PtPd5Sc2Si (Cm, No. 8) by DFT (r2SCAN) -> theoretical density 9.457 g/cm³, ⟨dNN⟩ 2.447 Å, cell length a 9.559 Å, lattice parameter b 5.533 Å, unit-cell edge length c 6.444 Å, conventional-cell β 119.5 °
SnGe3O4 (P1) by r²SCAN+rVV10 -> theoretical density 5.095 g/cm³, ⟨dNN⟩ 1.940 Å, cell length a 4.809 Å, lattice parameter b 5.110 Å, unit-cell edge length c 5.323 Å, average distance from Ge to its 3 nearest neighbors 1.927 Å
CdSn5TeSe5 (Cm, No. 8) by DFT (r2SCAN) -> theoretical density 6.034 g/cm³, ⟨dNN⟩ 2.825 Å, cell length a 7.329 Å, lattice parameter b 12.78 Å, unit-cell edge length c 7.636 Å, conventional-cell β 109.1 °
CoFeMn3Ge3 (P6_322, No. 182) by DFT-PBEsol -> theoretical density 8.226 g/cm³, ⟨dNN⟩ 2.406 Å, cell length a 6.943 Å, unit-cell edge length c 4.811 Å, average distance from Fe to its 8 nearest neighbors 2.433 Å, average distance from Co to its 8 nearest neighbors 2.433 Å
CdPb4SeS2Te2 (C2/m, No. 12) by hybrid DFT (HSE06) -> theoretical density 7.721 g/cm³, ⟨dNN⟩ 2.965 Å, cell length a 35.51 Å, lattice parameter b 4.333 Å, unit-cell edge length c 7.508 Å, conventional-cell β 94.14 °
Ni2Co2RuFe3 (Fmm2, No. 42) by DFT-PBEsol -> theoretical density 9.567 g/cm³, ⟨dNN⟩ 2.463 Å, cell length a 4.980 Å, lattice parameter b 7.053 Å, unit-cell edge length c 9.960 Å, average distance from Ru to its 12 nearest neighbors 2.495 Å
Ba4SrPbCa2Se6S2 (P1) by hybrid DFT (HSE06) -> theoretical density 4.837 g/cm³, ⟨dNN⟩ 3.071 Å, cell length a 8.914 Å, lattice parameter b 8.918 Å, unit-cell edge length c 8.921 Å, average distance from Sr to its 6 nearest neighbors 3.101 Å
RuNb3Zr (R3m, No. 160) by DFT (r2SCAN) -> theoretical density 8.898 g/cm³, ⟨dNN⟩ 2.761 Å, cell length a 4.649 Å, unit-cell edge length c 14.09 Å, average distance from Zr to its 4 nearest neighbors 2.799 Å, average distance from Nb to its 4 nearest neighbors 2.799 Å